{"compound": "amorphous InGaZnO4", "system": "H atom (neighbours In at 1.71 Å (which has 3 O), In at 2.33 Å (5 O); nearest O at 2.25 and 2.77 Å) at an O vacancy holding one H (charge -1; as H on metal; the missing O was bonded to 3 In and 1 Zn; nearest metals Zn at 1.6 Å, In at 1.9 Å, In at 2.4 Å, In at 2.4 Å and Ga at 3.5 Å)", "method": "LAK on r²SCAN geometries", "remark": "such values missed their lab check, which had only other elements; a learned potential made the glass; metals trap two of the electrons, and in HSE06 such forms are almost never as stable as charge +1", "²H quadrupolar coupling constant (C_Q) [MHz]": 0.072, "EFG asymmetry parameter η": 0.11}
{"compound": "a-In–Ga–Zn–O with cation ratio In:Ga:Zn = 1:4:1", "system": "H atom (neighbours Zn at 1.72 Å (which has 3 O), In at 1.90 Å (4 O); nearest O at 2.67 and 2.91 Å) at an O vacancy holding one H (charge +1; as H on metal; the missing O was bonded to 1 In and 2 Ga; nearest metals Zn at 2.0 Å, In at 2.3 Å, Ga at 2.7 Å, Ga at 3.1 Å and Ga at 3.4 Å)", "method": "LAK on r²SCAN geometries", "remark": "such values missed their lab check, which had only other elements; a learned potential made the glass; includes a lasting rearrangement of the glass", "²H quadrupolar coupling constant (C_Q) [MHz]": 0.053, "EFG asymmetry parameter η": 0.45}
{"compound": "amorphous indium zinc oxide with an atomic In:Zn ratio of 1:2", "system": "H atom (of a hydroxyl; nearest O at 0.970 and 2.38 Å; its O has Zn at 2.04 Å (which has 4 O), Zn at 2.06 Å (3 O), Zn at 2.10 Å (5 O)) at interstitial H (charge -1; as a hydroxyl; nearest metals Zn at 2.5 Å, Zn at 2.5 Å, Zn at 2.6 Å, Zn at 2.6 Å and In at 2.7 Å)", "method": "LAK on r²SCAN geometries", "remark": "such values missed their lab check, which had only other elements; a learned potential made the glass; it may ionize in a larger cell; metals trap two of the electrons, and in HSE06 such forms are almost never as stable as charge +1", "²H quadrupolar coupling constant (C_Q) [MHz]": 0.288, "EFG asymmetry parameter η": 0.01}
{"compound": "amorphous In-Ga-Zn oxide (In:Ga:Zn = 2:1:1)", "system": "H atom (neighbours Zn at 1.65 Å (which has 3 O), In at 2.04 Å (5 O); nearest O at 2.78 and 2.94 Å) at an O vacancy holding one H (charge +1; as H on metal; the missing O was bonded to 1 In, 1 Ga and 1 Zn; nearest metals Zn at 1.7 Å, In at 2.1 Å, Ga at 2.5 Å, Ga at 3.0 Å and Zn at 3.6 Å)", "method": "r²SCAN", "remark": "such values missed their lab check, which had only other elements; a learned potential made the glass; includes a lasting rearrangement of the glass", "²H quadrupolar coupling constant (C_Q) [MHz]": 0.057, "EFG asymmetry parameter η": 0.29}
{"compound": "a-In–Ga–Zn–O with cation ratio In:Ga:Zn = 1:3:6", "system": "H atom (of a hydroxyl; nearest O at 1.005 and 1.69 Å; its O has Ga at 1.90 Å (which has 4 O), Zn at 2.08 Å (4 O), Zn at 2.18 Å (4 O)) at interstitial H (charge -1; as a hydroxyl; nearest metals Ga at 2.3 Å, Zn at 2.4 Å, Zn at 2.7 Å, Zn at 2.8 Å and In at 3.0 Å)", "method": "LAK on r²SCAN geometries", "remark": "such values missed their lab check, which had only other elements; a learned potential made the glass; metals trap two of the electrons, and in HSE06 such forms are almost never as stable as charge +1", "²H quadrupolar coupling constant (C_Q) [MHz]": 0.183, "EFG asymmetry parameter η": 0.09}